r²SCAN run on Hf₃Zr₃FeTe₂ (P6̄2m) finished: calculated Eg^SOC = 0.00 eV